Simulation summary

DFT-HSE06 predicts that interstitial H (charge 0; as H on metal; nearest metals Zn at 1.7 Å, Zn at 2.8 Å, Ga at 3.2 Å, Ga at 3.3 Å and Ga at 3.4 Å) in amorphous Ga-Zn oxide (Ga:Zn = 2:1) (remark: not checked against measurements; a learned potential made the glass) has an energy gained per defect on disproportionation into the two neighbouring charge states, positive if this form is never stable, hydride only at -1 of 1.98 eV.
rev-vdW-DF2 predicts that one iridium atom incorporated on the niobium sublattice of NbSi2 at 0.7 Å below the silicon-terminated (10-12) face (remark: this method missed its lab check on pure metals) has a formation energy of substitutional Ir on the Nb site (referenced to the elemental solids) of -0.19 eV and an energy of the impurity at this site relative to the same kind of site 4.1 Å deep (negative means more stable here) of -1.22 eV.
ωB97M-V//ωB97X-D3(BJ) gives the gas-phase dissociative ionization e⁻ + Hf(NMe2)3(OiPr) → Hf(NMe2)2(OiPr) + NMe2⁺ (rearranged) + 2 e⁻ (remark: not checked against measurements) a reaction threshold energy from thermochemistry at 0 K of 9.86 eV.
HISS predicts that near-interface H interstitial in Si2N2O/Si(001) (2.7 Å into the Si from interface 1, bonded to 1 N at charge +1, bonded to 1 Si at charge -1) (remark: one site in one model; shallow levels aren't counted; its depth differs with its charge) has a thermodynamically stable charge state with the Fermi level at the Si valence band maximum of 1 e and a stable charge state at the Si CBM of -1 e.
HSE06 (relaxed in HSE06) gives interstitial H in amorphous In-Ga-Sn-Zn oxide (In:Ga:Sn:Zn = 2:1:1:2) (145-atom sample no. 6) (remark: a learned potential made the glass; not checked against measurements; the RPA puts such levels lower in energy) a charge transition level ε(+1/-1) below the CBM using the lowest-energy site of each charge state (-1 state restricted to the hydride) of -1.15 eV and a CTL (+1/-1) depth from the CBM, most stable site at each charge of -0.87 eV.
PBEsol on HSE06 geometries gives Rh at an interstitial site in m-HfO2 (charge +2, spin 1/2, about Ci symmetry, nucleus: O with 1 Rh at 2.00 Å and 3 Hf at 2.13 to 2.21 Å, 2.0 Å from the atom with the most spin, mean of 2 alike) a Fermi contact hyperfine coupling a_iso of ¹⁷O of -2.52 MHz, an A_dip(¹⁷O) (A∥ = A_iso + 2A_dip) of -3.62 MHz, a ¹⁷O quadrupole coupling constant of -4.61 MHz and a Voronoi spin population of the atom of 0.018 electrons.
LAK predicts that the N_O substitutional defect in an Ru(0001)/amorphous Al2O3/Ru(0001) metal-insulator-metal stack (5.6 Å from the electrode's outer plane at interface 1, in the amorphous Al2O3, at a site bonded to 3 Al, 10.5×10¹³ per cm²) (remark: one site in one model; includes a wider rearrangement of the stack; far spins add noise; not checked against measurements) has an E_f at the electrode's EF (N2 and O2 molecule references) of 4.89 eV.
r2SCAN on HSE06 geometries gives a Zr–N defect pair (Zr_Al–N_O) in corundum (Al2O3) (charge +1, spin 1/2, about C1 symmetry, nucleus: Zr with 5 O at 1.97 to 2.17 Å and 1 N at 2.18 Å, part of the defect, 2.18 Å from the atom with the most spin) a quadrupole interaction constant eQV_zz/h for zirconium-91 of -39.3 MHz and a Voronoi spin population of the atom of 0.014 electrons.
PBEsol at r2SCAN's lattice gives a Si–P defect pair (Si_C–P_C) in 4H-SiC (P63mc) (4H polytype, charge +1, Cs symmetry) an average distance between the defect Si atom and 4 neighboring Si atoms of 2.153 Å.
r2SCAN ΔSCF on r2SCAN+rVV10 geometries predicts that a C atom (in C2H5; bonded to 2 H and C, and to Ga of the surface) of reacted GaEt3 (split into C4H10Ga (on As) and C2H5 (on Ga)) on clean GaAs(110) (coverage 0.74 per nm²) (remark: not checked against measurements; other products may be lower) has a carbon 1s core-level binding energy shift relative to C with 2 H, C and Ga neighbours in gaseous triethylgallium of -1.39 eV, an initial-state contribution to ΔEB(C 1s) relative to C bonded to 2 H, C and Ga in gas-phase Ga(C2H5)3 of 0.50 eV and a final-state (screening) part of the C 1s shift (relative to C bonded to 2 H, C and Ga in gaseous GaEt3) of -1.89 eV.
HSE06 ΔSCF gives an O atom (bonded to 2 Al at 1.85 to 1.94 Å, 1 Hf at 2.29 Å and 1 Zr at 2.34 Å; 2.4 Å from the defect's centre; 0.3 Å into the amorphous Al2O3 from the interface) at an O vacancy (charge 0; at the interface) in a stack of o-Hf0.5Zr0.5O2(100) on a-Al2O3 (remark: atoms' shifts narrowly missed their lab check; one small model of the interface; the alloy is an ordered stand-in) an O 1s core-level shift relative to the same atom in the defect-free structure of -0.01 eV.
LAK ΔSCF on r2SCAN geometries gives a Ga atom (neighbours O at 1.82, 1.83, 1.86 and 1.88 Å; nearest metal Ga at 2.82 Å; 1.96 Å from the defect) at an O vacancy (charge +2; the missing O was bonded to 3 Ga; nearest metals Ga at 2.0 Å, Ga at 2.1 Å, Ga at 2.7 Å, Ga at 2.7 Å and Zn at 3.2 Å) in amorphous Ga-Zn oxide (Ga:Zn = 5:1) (remark: not checked against measurements; a learned potential made the glass; without the cell's charged background, about 0.2 eV higher per unit of positive charge) a XPS chemical shift ΔEb of the Ga 2p level relative to its mean in the defect-free film of 0.21 eV.
r2SCAN with a full core hole gives an O atom (neighbours Zn at 2.00 Å (which has 4 O), In at 2.05 Å (5 O), In at 2.14 Å (5 O), Zn at 2.18 Å (4 O)) in a-InGaZnO4 (low density, 5.24 g/cc) (defect-free, quenched sample 8, 1 eV broadening, energy scale calibrated to ZnO's measured peak) (remark: not checked against measurements; a learned potential made the glass) an absolute height of the 1st of 3 peaks in the oxygen K-edge absorption spectrum of 0.90 Mb, a maximum cross-section σ_max of O K-edge absorption peak 2 of 3 of 0.89 Mb and a σ_peak (O K-edge XAS, peak 3 of 3) of 0.36 Mb.
CCSD(T)//ωB97X-D3(BJ) predicts that the ligand-exchange pathway from BBr3 + SiH2Cl2 to BHBr2 + SiHBrCl2 in the gas phase (remark: not checked against measurements; its basis overbinds saddles with such heavy atoms, so the barrier is probably too low) has a Δ‡H at 298 K (singlet PES, referenced to separated reactants) of 84.6 kJ/mol.
r2SCAN on HSE06 geometries predicts that a F–F defect pair (F_i–F_O) in baddeleyite (ZrO2) (charge -1, spin 1/2, on the O site with 3 Zr at a mean 2.09 Å, about C1 symmetry) has a N↑ − N↓ summed over all F atoms of 0.03 electrons, a N↑ − N↓ summed over all O atoms of 0.24 electrons and a N↑ − N↓ summed over all Zr atoms of 0.73 electrons.
DD-RSH-CAM gives a Ce substitutional on Zr in ordered Hf0.5Zr0.5O2 (P-1) (an ordered alloy) (remark: not checked against measurements) an emission bandwidth at room temperature for hole capture by a center of charge -1 of 0.75 eV.
ωB97M-V/C-PCM//B3LYP-D4 predicts that Si–Ge bond cleavage in SiH(GeH3)(OH)-GeH3 (SiGe cluster model) by OH⁻ and N(CH3)4⁺ in aqueous solution (3 further explicit waters, etchant at 1 mol/L, its parts already together, associative path) (remark: this method missed its lab check) has a free energy of the pre-reaction complex with respect to the isolated reactants at 25 °C of -22.0 kJ/mol, a Gibbs free energy of the first transition state (Si-O bond formation) relative to the separated reactants at 25 °C of 25.8 kJ/mol, a ΔG of the first intermediate (adduct) vs. separated reactants at 25 °C of -18.9 kJ/mol, a relative free energy of the bond-cleaved second intermediate bearing a new group on its center (25 °C, sum of isolated reactants set to zero) of -46.3 kJ/mol, a free energy of the third activated complex (H transfer) relative to the sum of the individual reactant free energies at 25 °C of -37.3 kJ/mol and a product-complex free energy at 25 °C, referenced to the free reactants of -89.8 kJ/mol.
rev-vdW-DF2 predicts that breakdown of CHCHCHCHCHCO already adsorbed on rhodium (100) into CHCHCHCHCH* and CO* has a r‡(C–C), breaking bond of 1.84 Å, a rigid-slab imaginary frequency at the first-order saddle point, given as a positive number of 404 1/cm, a q_Bader(ads) at the TS of -0.62 e and a ZPE correction to the forward barrier of -0.04 eV.
DFT-r2SCAN gives tin on the gallium site with added hydrogen near the interface of a-Al2O3 on a-InGaZnO4 (2.5 Å into the amorphous InGaZnO4 from interface 2) (remark: one site in one model; not checked against measurements) a DFT reaction energy of passivation against H2 molecules, EF at mid-gap in amorphous InGaZnO4 (negative values exothermic) of -1.25 eV.
DFT-r2SCAN gives O diffusion along the Σ5 (310)[001] symmetric tilt grain boundary in fcc Ir (remark: this method missed its lab check) an energy of the segregated solute minus that at its most stable site in bulk Ir of -1.50 eV.
DFT-PBEsol gives the band of the O-H stretch of OH bonded to Hf (the highest in wavenumber of 3 such; one mode per cell) at the reacting site before the step Hf-O-H* + ZnEt2 → Hf-O-ZnEt* + C2H6 (earlier: HfCl4 binds at O-H and loses Cl as HCl, then H2O replaces the grafted group's Cl with OH, releasing HCl (three times)) on α-cristobalite SiO2(101) slab bearing 4.9 single silanols (≡Si-OH) per square nanometer of surface (1.6 nm² cell) (remark: not checked against measurements; rough, from few k-points) an in-plane infrared intensity Ix + Iy per cell of 78 km/mol.
PBEsol on r2SCAN geometries predicts that the recoil ejection of S from the surface of monolayer of MoS2, then modified (S replaced by 2 O: 2.9 per nm²) (kick along the outward normal to the S atom, which has 4 S-Mo bonds to the surface and lies 2.17 Å below the highest atom, 1.40 nm² cell at 0 K) (remark: not checked against measurements) has an energy cost of removing a neutral sulfur atom with all atomic positions fixed of 6.38 eV.
rev-vdW-DF2 predicts that an ordered monolayer of the thiol C12H23F3S (R-SH → RS* + ½ H2, R = 12,12,12-trifluorododecyl) on bare Pt(111) (4.28 molecules per nm², 2 per cell) (remark: this kind of calculation missed its lab check; such changes were mostly too negative) has a Φ_coated − Φ_uncoated of -0.50 eV.
RPBE predicts that Ga segregated to the Σ3(110) twist grain boundary of bcc Mo (one solute atom per 0.84 nm²) (remark: the same calculation in r2SCAN missed its lab check) has an E_seg at the most favorable segregation site, relative to a substitutional site in bulk Mo (negative if bound) of -0.10 eV.
LC-ωPBE-D3(BJ)/SMD//B3LYP-D4 with no outer waters gives the aqueous conversion of [Ti(C6H4O2)(OH)(H2O)4]⁺ (pentagonal bipyramidal, singlet, ligand bound by 2 phenolic O) to [Ti(C6H4O2)(OH)(H2O)3]⁺ (octahedral, singlet, ligand bound by 2 phenolic O) (balanced by liquid water; ligand, in any protonation state: catecholate) (remark: not checked against measurements) a ΔG⦵ at 25 °C of -17.1 kJ/mol.
rev-vdW-DF2 gives solid MnSn(CO)5Cl3 (molecular crystal, space group P21/c, 8 formula units per primitive cell) an average length of the Sn–Cl bonds of 2.369 Å, an average length of the Mn–C bonds of 1.846 Å, an average length of the Mn–Sn bonds of 2.595 Å, a smallest intermolecular Cl–Cl separation of 3.43 Å, an intermolecular d_min(Cl···C) of 3.40 Å and an intermolecular d_min(O···C) of 3.25 Å.
r2SCAN+rVV10//rev-vdW-DF2 predicts that Si2H6 adsorbed on Si-terminated MnP-type RhSi(011) (axes b < a < c) precovered with 4.4 PF3 per nm² (1.58 nm² cell) (remark: the same calculation in rev-vdW-DF2 missed its lab check on clean surfaces; an adsorbed state may be short-lived) has a surface binding energy of the adsorbate, Eb (negative if bound) of -0.35 eV.
DFT-HSE06 gives an Ag substitutional on Ta in orthorhombic Ta3N5 (on the 8f site with 6 N neighbours at a mean 2.09 Å) a minimum Ag–N interatomic distance in charge state -4 of 2.03 Å and an Ag off-site displacement, q = -4 of 0.82 Å.
G0W0@ωB97X-D3(BJ)//ωB97X-D3(BJ) predicts that gaseous MoOI2 (name: diiodooxomolybdenum) (remark: not checked against measurements) has a binding energy of occupied level 13, counted from the highest, with levels of like energy grouped of 21.1 eV and a binding energy of occupied level 14, counted from the highest, with levels of like energy grouped of 28.9 eV.
r2SCAN ΔSCF on r2SCAN+rVV10 geometries gives a C atom (bonded to H, C and N; C-C 1.36 Å, C-N 1.38 Å) of intact adsorbed pyrrole on bare Ge(100), with buckled dimers (p(2×2)) (coverage 0.78 per nm²) (remark: not checked against measurements; less sure, as electrons probably drifted into a level that the hole pulls down) a core-level C 1s binding-energy shift (relative to C bonded to H, N and C in gaseous pyrrole) of -0.37 eV and a final-state (screening) part of the C 1s shift (relative to C bonded to H, N and C in gaseous pyrrole) of -2.02 eV.
r2SCAN+rVV10 predicts that a substrate-free Hf0.5Zr0.5O2 film 6 cation layers thick, cut parallel to the (001) plane of the monoclinic P21/c crystal (Hf and Zr in alternate planes, 2×1 cell, bare, doped with 2 Gd for Hf and 1 O vacancy per 53 Å² cell, dopants in the second cation layer at the face with the lower vacuum level before doping) (remark: this method missed its lab check; includes a lasting rearrangement of the host) has an E_seg relative to the slab center (negative favors segregation) of 0.028 eV per Gd.
binary-encounter-Bethe (BEB) theory on G0W0 levels//ωB97X-D3(BJ) predicts that gaseous As(OEt) (name: ethoxoarsenic) (remark: not checked against measurements) has an electron energy at the ionization cross section maximum of 71 eV.